First-principles data

bilayer of α-In2Se3-type In2S3 (fourfold side down) on α-In2Se3-type In2S3 (fourfold side up) midway between AcBbA BcCaB and AcBbA CaAbC stacking, site order bottom to top, uppercase = anion, E_ext = D/ε0 along +z (up), fixed ions / rev-vdW-DF2 (remark: not checked against measurements) / energy relative to AcBbA BcCaB stacking at -2 V/nm: 19.91 meV per unit cell / energy relative to AcBbA BcCaB stacking at -1 V/nm: 20.02 meV per unit cell / energy relative to AcBbA BcCaB stacking at -0.4 V/nm: 20.08 meV per unit cell / energy relative to AcBbA BcCaB stacking at 0 V/nm: 20.11 meV per unit cell / energy relative to AcBbA BcCaB stacking at 0.4 V/nm: 20.14 meV per unit cell / energy relative to AcBbA BcCaB stacking at 1 V/nm: 20.18 meV per unit cell